formula & space group & case & method & calculated band gap [eV] & experiment \\
\hline
zinc-blende CdTe & F-43m & +1% uniaxial strain along [111] & GW (G0W0@PBE) & 1.42 & unstrained CdTe (F-43m): band gap = 1.5 eV (bulk) \\
Be₂ZnCd₃Te₆ & P1, #1 & - & DFT-PBE & 1.45 & - \\